When Li2MoFeAs2 (P-4m2, No. 115) (double counting: fixed, kelvin: 600) is calculated with PBEsol+DMFT at 600 K with a fixed double counting, the magnetic-ion contribution to the states at the poorer edge of the DMFT gap (0 if there is no gap or a wide band sets it) is 0.0 %.